Compound	Space group	Theory	Rigidity modulus [GPa]	Young's modulus (Y) [GPa]
blossite (Cu2O7V2)	-	r²SCAN	30	81
CrN9Ta17	P1	r²SCAN	157	398
MnFeIn2O6	P-6m2	r²SCAN+U	71	190
CdBr2Cl3	P-1	r²SCAN+rVV10	5	15
antiperovskite CSc3Tl	-	r²SCAN	90.1	210
Be23P14Si3	Pm	r²SCAN	70	166
B24C3O2	Cm	r²SCAN+rVV10	212	492
AsGeV2	P21/m	r²SCAN	74	174